Computed values

a WS2 multilayer consisting of 3 layers in AbA-CaC-AcA registry (site letters run upward through the stack, cations lowercase and anions uppercase) was studied in rev-vdW-DF2 (remark: not checked against measurements), where its valence band maximum with respect to the top-surface vacuum level equals -5.421 eV and its vacuum-aligned CBM (top-side vacuum reference) equals -4.223 eV.
a 5-layer stack of WSe2 in AbA BcB CbC BcB CbC stacking (sites lettered from the bottom, anions in capitals) was studied in optB86b-vdW (remark: not checked against measurements), where its valence band maximum with respect to the top-surface vacuum level equals -5.057 eV and its vacuum-aligned CBM (top-side vacuum reference) equals -3.999 eV.
a 4-layer stack of BN in Ab Bc Ca Ac stacking (site letters run upward through the stack, cations lowercase and anions uppercase) was studied in DFT (LDA) (remark: not checked against measurements), where its valence band maximum with respect to the top-surface vacuum level equals -5.839 eV and its vacuum-aligned CBM (top-side vacuum reference) equals -1.962 eV.
Within DFT (LDA), 4-layer MoS2 with AbA CaC AbA BaB stacking (site letters run upward through the stack, cations lowercase and anions uppercase) (remark: not checked against measurements) is found to have a valence band maximum with respect to the top-surface vacuum level of -5.476 eV and a vacuum-aligned CBM (top-side vacuum reference) of -4.616 eV.
Within HSE06 on r²SCAN+rVV10 geometries, an antiparallel bilayer of H-MoTe2 in AbA BaB stacking (sites lettered from the bottom, anions in capitals) (remark: not checked against measurements) is found to have a valence band edge Ev(K) relative to the vacuum above the top surface of -5.166 eV, a projected weight of the highest-energy valence band state on layer 1 from the bottom of 50 %, a projected weight of the highest-energy valence band state on layer 2 from the bottom of 50 %, a conduction band minimum at 0.60 of the way along Γ–K relative to the top vacuum level of -3.712 eV, a proportion of the conduction-band-edge state localised in layer 1 from the bottom of 50 % and a proportion of the conduction-band-edge state localised in layer 2 from the bottom of 50 %.
Within rev-vdW-DF2 with spin-orbit coupling, double-layer α-In2Se3 with an AbBcA lower layer (4-fold side down) and a BaCcB upper layer (4-fold side up) (compressive normal stress of 8 GPa across the layers, letters run bottom to top, capital letters denote anions) (remark: not checked against measurements; rough, as the gap is nearly or fully closed; a layer's own planes slip at some shifts, so it may keep its form only by symmetry; the stacking is a saddle in r2SCAN+rVV10 once the layers' own planes may shear) is found to have a valence band edge Ev relative to the upper vacuum level (at fractional position 0.46 along the line from Γ to K) of -4.690 eV, a projected weight of the highest-energy valence band state on layer 1 from the bottom of 51 %, a projected weight of the highest-energy valence band state on layer 2 from the bottom of 49 %, a zone-center conduction-band minimum (CBM) measured from the upper-surface vacuum level of -4.717 eV, a proportion of the conduction-band-edge state localised in layer 1 from the bottom of 49 % and a proportion of the conduction-band-edge state localised in layer 2 from the bottom of 51 %.
Within rev-vdW-DF2, an H-stacked WS2-on-MoS2 bilayer in metal-over-metal (AbA CbC) registry (bottom-up stacking notation, uppercase anions, strained into a commensurate 1×1 cell) (remark: not checked against measurements) is found to have a valence band maximum with respect to the top-surface vacuum level of -5.645 eV and a vacuum-aligned CBM (top-side vacuum reference) of -4.395 eV.
4-layer MoSe2 with AbA BcB CbC BcB stacking (site letters run upward through the stack, cations lowercase and anions uppercase) was studied in rev-vdW-DF2 with spin-orbit coupling (remark: not checked against measurements), where its VBM at Γ relative to the vacuum level above equals -5.236 eV, its projected weight of the highest-energy valence band state on layer 1 from the bottom equals 9 %, its projected weight of the highest-energy valence band state on layer 2 from the bottom equals 40 %, its projected weight of the highest-energy valence band state on layer 3 from the bottom equals 41 %, its projected weight of the highest-energy valence band state on layer 4 from the bottom equals 10 % and its conduction band minimum at 0.56 of the way along Γ–K relative to the top vacuum level equals -4.315 eV.
a 4-layer stack of InSe in AbbA CaaC AccA CbbC stacking (site letters run upward through the stack, cations lowercase and anions uppercase) was studied in DFT (LDA) (remark: not checked against measurements), where its valence band maximum with respect to the top-surface vacuum level equals -5.570 eV and its vacuum-aligned CBM (top-side vacuum reference) equals -4.866 eV.